Computed values

rev-vdW-DF2 predicts that the elementary step AlClF* + * → AlCl* + F* on Ni2Al3(10-11) with Al termination has a dTS(Al-F), breaking bond of 2.76 Å, an absolute value of the transition-state imaginary frequency, frozen slab of 34 cm⁻¹ and a ZPE(TS) − ZPE(reactant state) of -0.01 eV.